First-principles data

Calculations on trigonal BaScRhO6 (P-31c, no. 163) ((0001) in-plane biaxial strain of -3%) with PBEsol (remark: doubtful) yield an energy difference ΔE with respect to the unstrained lattice of 15.47 meV/atom and an average in-plane stress (tensile positive) of -4.511 GPa.
Calculations on orthorhombic CuAgC4N6 (Amm2, no. 38) ((001) biaxial strain, ε_∥ = +2%, ε_⊥ = 0) with PET-OMat-S (machine-learned potential) (remark: doubtful: it relaxed to a cell whose proportions differ from the given one's by over 8%) yield an energy difference ΔE with respect to the unstrained lattice of 1.075 meV/atom and an average in-plane stress (tensile positive) of 0.471 GPa.
With PET-OMat-S (machine-learned potential), we obtain for tetragonal K2TeBrCl5 (I4mm, no. 107) (+2.4% axial strain along [100] at fixed cross-section) (remark: doubtful: a control may not isolate what it is meant to, or may not be quite as described) an energy difference ΔE with respect to the unstrained lattice of 1.127 meV/atom and an applied uniaxial stress (σ > 0 for tension) of 0.321 GPa.
Calculations on tetragonal RuIrNi3Al5 (P4mm, no. 99) ((001) in-plane biaxial strain of +3%) with PET-OMAD-S (machine-learned potential) yield an energy difference ΔE with respect to the unstrained lattice of 18.74 meV/atom and an average in-plane stress (tensile positive) of 8.209 GPa.
Calculations on orthorhombic Ni3O4 (Cmmm, no. 65) ((001) in-plane biaxial strain of +1.5%) with PET-OMAD-S (machine-learned potential) yield an energy difference ΔE with respect to the unstrained lattice of 3.113 meV/atom and an average in-plane stress (tensile positive) of 3.486 GPa.
With MACE-MPA-0 (machine-learned potential), we obtain for orthorhombic Sr4Sn3Si (Pmm2, no. 25) (under uniaxial strain of +1.5% in the [001] direction) an energy difference ΔE with respect to the unstrained lattice of 1.446 meV/atom and an applied uniaxial stress (σ > 0 for tension) of 0.921 GPa.
With MEAM (force field), we obtain for tetragonal V5Pd (P4/mmm, no. 123) ((001) in-plane biaxial strain of +0.8%) an energy difference ΔE with respect to the unstrained lattice of 1.393 meV/atom and an average in-plane stress (tensile positive) of 1.943 GPa.
With LDA, we obtain for trigonal Cu2GaAlO4 (P-3m1, no. 164) ((0001) biaxial strain, ε_∥ = +1.6%, ε_⊥ = 0) an energy difference ΔE with respect to the unstrained lattice of 5.761 meV/atom and an average in-plane stress (tensile positive) of 5.483 GPa.
Calculations on rhombohedral Al5PSb4 (R3m, no. 160) ((0001) in-plane biaxial strain of +1%) with PBEsol yield an energy difference ΔE with respect to the unstrained lattice of 1.977 meV/atom and an average in-plane stress (tensile positive) of 1.169 GPa.
Calculations on tetragonal PdCu8 (I4/mmm, no. 139) (under uniaxial strain of +2.4% in the [001] direction) with r2SCAN yield an energy difference ΔE with respect to the unstrained lattice of 1.595 meV/atom and an applied uniaxial stress (σ > 0 for tension) of 2.220 GPa.
Calculations on MnPd4Pt (C2/m) (+1% biaxial strain in the (001) plane) with CHGNet 0.3.0 (machine-learned potential) yield an energy difference ΔE with respect to the unstrained lattice of 1.661 meV/atom and an average in-plane stress (tensile positive) of 1.613 GPa.
With PBEsol, we obtain for Ca3Mg2Au2P4 (P-3m1) (+3.6% shear strain between [0001] and [1-100]) an energy difference ΔE with respect to the unstrained lattice of 3.167 meV/atom and a tangential stress of 1.362 GPa.
Calculations on monoclinic CoNi2 (C2/m, no. 12) (under uniaxial strain of -2% in the [010] direction) with PET-OMat-S (machine-learned potential) yield an energy difference ΔE with respect to the unstrained lattice of 2.075 meV/atom and an applied uniaxial stress (σ > 0 for tension) of -3.048 GPa.
With PBEsol, we obtain for InGa4N2As3 (R3m) (+2.4% uniaxial strain along [11-20]) an energy difference ΔE with respect to the unstrained lattice of 2.542 meV/atom and an applied uniaxial stress (σ > 0 for tension) of 1.596 GPa.
With r2SCAN, we obtain for tetragonal CdHg4Se5 (I-4, no. 82) ((001) in-plane biaxial strain of -3%) an energy difference ΔE with respect to the unstrained lattice of 6.654 meV/atom and an average in-plane stress (tensile positive) of -1.201 GPa.
Calculations on hexagonal Ca3PdGa3Ge2 (P-62m, no. 189) ((0001) in-plane biaxial strain of +2%) with PET-OMAD-S (machine-learned potential) yield an energy difference ΔE with respect to the unstrained lattice of 5.351 meV/atom and an average in-plane stress (tensile positive) of 1.996 GPa.